Simulation summary

K3V3O8 (P-3m1); r2SCAN; ΔE<sub>f</sub> -2.57 eV atom⁻¹
Ba<sub>2</sub>TeI<sub>2</sub> (R-3m); HSE06+D3; calculated band gap 3.32 eV
Y<sub>2</sub>TiO<sub>5</sub> (Pnma); r2SCAN; high-frequency dielectric constant ε<sub>∞</sub> (r2SCAN) 5.25
K<sub>3</sub>LiP<sub>2</sub>O<sub>7</sub> (C222<sub>1</sub>); r2SCAN+rVV10; atomic volume 14.1 Å³/atom
Sc<sub>4</sub>MgIn<sub>3</sub> (I4/mmm), no spin; r2SCAN; ΔE<sub>f</sub> -0.44 eV atom⁻¹
RbLuBeF<sub>6</sub> (P2<sub>1</sub>/m); HSE06; ΔE<sub>f</sub> -3.72 eV atom⁻¹
Zn<sub>2</sub>AuF<sub>5</sub> (C2/c); r2SCAN0; optical dielectric constant 2.55; wavenumber of the lowest optical phonon at the Γ point 32 cm-1; maximum zone-center phonon frequency with LO-TO splitting 557 cm-1
Al<sub>2</sub>Se<sub>2</sub>S (Cc); r2SCAN; atomic volume 24.4 Å³/atom
LaGaTe<sub>2</sub> (R-3m); r2SCAN; ΔE<sub>f</sub> -1.15 eV atom⁻¹
MgTa<sub>4</sub>VO<sub>12</sub> (P1); r2SCAN+U; thermal-conductivity-weighted median phonon mean free path Λ<sub>50</sub> at 300 K (Boltzmann transport, r2SCAN with Hubbard U) 44.8 nm; 4-phonon to total scattering rate ratio τ<sub>4ph</sub>⁻¹/τ<sub>tot</sub>⁻¹ for heat-carrying modes (phonon BTE, r2SCAN+U, 300 K) 5.3 %
ScSb<sub>3</sub>Te<sub>6</sub> (R-3m); r2SCAN+rVV10; net spin moment 0.00 μ_B/atom
TaNi<sub>9</sub>Sb<sub>2</sub> (P4/mmm); r2SCAN; shear modulus of elasticity 84 GPa; elastic modulus (E) 221 GPa
La₂Si₂Sm (P4/mbm); r2SCAN+rVV10 (remark: 4f moments left out; the magnetic order is undecided); maximum local magnetic moment 0.13 Bohr magnetons; saturation magnetic polarisation J<sub>s</sub> 0.06 T; spin polarization ratio at the Fermi energy (absolute value) 22 %
Mn(IO<sub>3</sub>)<sub>2</sub> (manganese(II) iodate) (P2<sub>1</sub>); r2SCAN+U; shear modulus of elasticity 19 GPa; elastic modulus (E) 47 GPa
PdTe<sub>5</sub> (P2/m); Ziman's formula (on r2SCAN's electron-phonon coupling, with PBEsol's spin-orbit correction); r2SCAN phonon-limited temperature coefficient of resistivity α at 300 K with any correction for spin-orbit coupling 0.342 % per K
TaAs (I41md), (110) surface; r2SCAN; E<sub>vac</sub> − E<sub>F</sub> 4.13 eV
Bi<sub>2</sub>SiO<sub>5</sub> (bismuth metasilicate) (Cmc2<sub>1</sub>), temperature: 300; HSE06; lattice thermal conductivity along the most conductive direction at 300 K from the Boltzmann transport equation with HSE06 3.08 W/mK; isotropic average of κ<sub>l</sub> at 300 K in the absence of isotopic disorder (HSE06 Boltzmann transport calculation) 1.89 W/mK; relative contribution of four-phonon processes to the scattering of heat-carrying modes at 300 K, from the Boltzmann transport equation with HSE06 22.4 %; HSE06 BTE mean free path Λ<sub>50</sub> at 50% thermal conductivity accumulation at 300 K 4.3 nm; HSE06 lattice thermal conductivity in the a direction at 300 K from the phonon BTE 1.03 W/mK; κ<sub>ph</sub>,b (300 K, HSE06 BTE) 1.53 W/mK
HfSi<sub>2</sub>O<sub>6</sub> (C2/c); r2SCAN; bulk modulus B 106 GPa
Bi<sub>6</sub>NpO<sub>12</sub> (R-3), temperature: 300, grain: 50; Boltzmann equation in PET-OMat, on a structure that the potential relaxed and DFT didn't (remark: without scattering by spins); lattice thermal conductivity κ<sub>b</sub> at 300 K from BTE calculations with an ML potential 1.21 W/mK; phonon thermal conductivity along the c axis at 300 K from the BTE with an ML potential 1.66 W/mK; mean phonon thermal conductivity κ<sub>ph</sub> at 300 K and 50 nm grain size from the Boltzmann transport equation with a machine-learned interatomic potential 1.15 W/mK
CaF<sub>2</sub> (calcium fluoride) (Pnma), (0 1 1) slab; r2SCAN; specific surface energy 0.66 J/m²; vs experimental value: CaF2 (Fm-3m): surface energy = 0.45 J/m² (298 K)
AlTiN<sub>2</sub> (R-3m); r2SCAN; bulk modulus B 281 GPa
Sc<sub>5</sub>Hf<sub>3</sub>N<sub>8</sub> (R-3m); r2SCAN; ΔE<sub>f</sub> -2.15 eV atom⁻¹
La3SnO (Pm-3m); Meep, on r2SCAN; contrast for dense lines and spaces on the mask 93.9 %; mask-induced best-focus difference between two pitches 14.7 nm
Al<sub>5</sub>As<sub>3</sub>Se<sub>3</sub> (Pmm2); evGW0 from r2SCAN; smallest direct gap from eigenvalue self-consistent GW0 2.74 eV
monoclinic aluminum niobate (C2/m); HSE06 (remark: without LO-TO splitting); highest phonon wavenumber at q = 0 (without LO–TO splitting) 953 cm-1
Er2Pd3Ga5 (Cmc21); linear response in r2SCAN; electron-phonon interaction constant λ 0.56
InTi<sub>4</sub>N<sub>3</sub> (P6<sub>3</sub>/mmc); r2SCAN; ρ<sub>ph</sub>(300 K) along the best-conducting direction (r2SCAN, SOC-corrected where applicable) 58.96 μΩ·cm
CaY2Ge4O12 (Cmme), (021) surface; r2SCAN; specific surface energy 1.19 J/m²
Nb<sub>2</sub>VC<sub>3</sub> (C2/m); r2SCAN; atomic volume 10.6 Å³/atom
wolframite InTaO4 (P2/c); Boltzmann equation in the hybrid HSE06; off-diagonal share of the lattice thermal conductivity at 300 K in an HSE06 BTE calculation 2.86 %; ratio of κ<sub>L</sub> along the most conductive direction to that along the least conductive at 300 K (Boltzmann transport, HSE06) 1.70; smallest principal value of the lattice thermal conductivity tensor at 300 K (HSE06) 9.10 W/mK; average fractional linewidth Γ/ω at T = 300 K from the HSE06 phonon BTE 1.47 %; direction-averaged lattice thermal conductivity κ<sub>lat</sub> at 300 K from the HSE06 phonon BTE 12.16 W/mK
FeCo5Ga4 (P4/mmm); r2SCAN; redness minus yellowness (a* − b*) -2.9
PdTeCl<sub>2</sub> (P-1); r2SCAN+rVV10; ΔE<sub>f</sub> -0.66 eV atom⁻¹